First-principles data

[transition-state theory on r2SCAN+rVV10] pristine Cu(111), reaction [C6H5FN]* + HfCl4 → Cl* + [C6H5FN]HfCl3 at a full inhibitor layer of FC6H4NH2 (bound by FC6H4NH2 → C6H5NF* + ½ H2; 5.4 per nm²), lateral cell area 1.48 nm², under 10 Pa of gas (remark: not checked against measurements; a surface atom is drawn up, over an unknown barrier; no saddle was found; the products lie above the transition state; with estimated vibrations): log10 of the reaction probability per surface collision at 250 °C = -20.2
[HSE06-D3(BJ)//r2SCAN+rVV10] amorphous SiO2 surface with an OH density of 4.1 nm⁻², reaction O-H* + GaCl3 → O-GaCl2* + HCl at a full inhibitor layer of (dimethylamino)trimethylsilane (bound by SiMe3(NMe2) + H* → SiC3H9* + C2H7N; 2.8 per nm²), slab cell with a surface area of 1.45 nm² (remark: not checked against measurements; includes a rearrangement of the surface; one patch of a glass that a learned potential made; the slab has a lower form): transition-state level, with the zero of energy at the separated reactants = 0.27 eV, surface reaction barrier starting from the adsorbed state = 1.03 eV, transition-state energy difference between the inhibited and uninhibited surfaces (inhibited − uninhibited, each at its best site) = 0.74 eV, ΔE_rxn (separated reactants → adsorbed products) = 0.12 eV, ΔE_rxn (separated reactants → separated products) = -0.14 eV